crystal & system & method & remark & result \\
\hline
α-cristobalite SiO$_{2}$(101) surface with 4.9 single silanol groups per nm² & gain peak (mostly the O-H stretch of hydrogen-bonded OH bonded to Si) in the infrared difference spectrum (after less before, reacting groups only, field normal to the surface, 20 cm-1 line width) of the step O-Ru(EtCp)* + N2H4 → O-Ru(NHNH2)* + EtCpH (earlier: Ru(EtCp)(dmpd) binds at O-H and loses dmpd as Hdmpd; dmpd = 2,4-dimethylpentadienyl), computational cell 1.6 nm² in area & r2SCAN+rVV10 & not checked against measurements; the product may have lower forms & IR band strength gained per cell, quoted for a single line with the same peak height 550 km/mol \\
an antiparallel bilayer of GaSe-type AlSe on GaSe sliding from AbbA BaaB to AbbA CbbC stacking & sites lettered from the bottom, anions in capitals, strained to a common lattice & DFT-LDA & not checked against measurements; the LDA lacks long-range dispersion & interlayer binding energy (in AbbA BaaB stacking) 8.50 meV/Å² \\
single H$_{2}$S molecule on free-standing graphene with a 6-atom ring vacancy & - & rev-vdW-DF2 on r2SCAN+rVV10 geometries & r2SCAN+rVV10 missed its lab check on the few such cases measured; the molecule can also react with the sheet & physisorption binding energy E$_{b}$ (negative for a bound state) -0.276 eV \\
Ni adatom at a close-packed Ir(100) step & - & transition-state theory on PBEsol with r2SCAN+rVV10's prefactor & the same calculation in r2SCAN+rVV10 missed its lab check on barriers; functionals disagree on its spin & rate constant k(25 °C) per path for hops along the step's lower edge 0.065 s⁻¹; rate constant k(100 °C) per path for hops along the step's lower edge 44 s⁻¹; rate constant k(250 °C) per path for hops along the step's lower edge 74000 s⁻¹; rate constant k(400 °C) per path for hops along the step's lower edge 4.6e+06 s⁻¹ \\
antipolar orthorhombic (Pbca) Hf0.5Zr0.5O2 with Ti on 12.5% of the cation sites & clamped to the polar phase's (001) plane at 0% biaxial strain, in its own lowest orientation, one quasi-random Hf14Zr14Ti4O64 cell & HSE06 on r2SCAN+rVV10 geometries & not checked against measurements & E$_{HOMO}$ − E$_{HOMO}$(polar Pca2_1 film), anion-aligned -0.10 eV; CBM position referenced to the CBM of the polar Pca21 film, using anion alignment -0.12 eV \\
A-La$_{2}$O$_{3}$ & Mn incorporated on the La sublattice, charge 0, spin 2, about C1 symmetry, nucleus: La with 7 O at 2.35 to 2.73 Å, 3.38 Å from the atom with the most spin, mean of 2 alike & DD-PBE0 on HSE06 geometries & - & Voronoi spin population of the atom 0.002 electrons \\
reaction Si2H6* → 2 SiH3* on Si-terminated tetragonal WSi2(112) precovered with 9.6 CO per nm² & slab area 1.24 × 10⁻¹⁴ cm² per cell & RPBE//rev-vdW-DF2 & the layer has a lower arrangement that the search missed; the saddle has no imaginary mode on a rigid slab; the surface itself rearranges; counts from the reactant's rearranged layer; the top may be too high, as its layer is in a higher form than the reactant's; the search may have missed a lower arrangement of the layer; may include a further rebuilding of the surface; the layer is metastable; DFT didn't follow the whole path & energy of the activated complex relative to the reactant in the gas phase 2.75 eV; change in transition-state energy from the clean surface, with both energies relative to the gas 1.81 eV \\
aqueous oxidation of the Si-H bond of Si-H on the dimer of a nine-atom cage cut from Si(100) and capped with H (a cluster model of silicon) by peracetic acid with HF & 3 more explicit waters, c(etchant) = 1 mol/L, etchant preassembled, oxidation in one step & r2SCAN-D4/SMD//B3LYP-D4 & this method missed its lab check & Gibbs energy change ΔG for forming the prereaction complex from the separated reactants at 25 °C 23.3 kJ/mol; relative Gibbs free energy of the TS (separated reactants = 0, 25 °C, forms Si-O and H-O, breaks Si-H and O-O, transfers 4 H) 81.4 kJ/mol; free energy of the product complex with respect to the isolated reactants at 25 °C -379.3 kJ/mol \\
hydrolysis of Si(OSiH$_{3}$)(OH)$_{2}$–OH (a cluster mimicking SiO$_{2}$) at the Si–O bond promoted by H$_{3}$PO$_{4}$(aq) & 3 extra explicit H2O, [etchant] = 1 M, associative alternative to the lowest pathway found & PBE0-D3(BJ)/SMD//B3LYP-D4 & this method missed its lab check; the vibrations don't confirm a saddle & Gibbs energy of activation at 25 °C taken as the largest increase from the reactants or any preceding minimum 77.5 kJ/mol \\
single Sb adatom at a type-A step edge (square microfacet) of Zn(0001) & - & r2SCAN+rVV10 & - & first-neighbour Zn distance at the step foot 2.66 Å; Bader charge at the step's foot -0.26 e; unsigned Hirshfeld atomic spin moment at the foot of the step 0.00 μB \\
clean surface of Al$_{2}$O$_{3}$ in the amorphous phase & surface Al atom (bonded to 5 O; 2.4 Å below the adsorbate-free surface's top heavy atom) beside intact adsorbed MeOH, adsorbate coverage of 0.90 per nm² & r2SCAN+rVV10 & one small patch, and a learned potential made the glass; at best metastable, as a reacted form is lower & d$_{min}$(Al–O) 1.78 Å; maximum Al–O bond length 2.06 Å \\
abstraction Si(CH$_{3}$)$_{4}$(g) + NH$_{2}$(g) → Si(CH$_{2}$)(CH$_{3}$)$_{3}$(g) + NH$_{3}$(g) & - & ωB97X-D3(BJ) & - & ΔS‡(298 K, 1 bar) relative to separated reactants on the doublet surface -117.9 J/(mol K); ZPE contribution to ΔH‡ relative to the separated reactants on the doublet surface -2.4 kJ/mol \\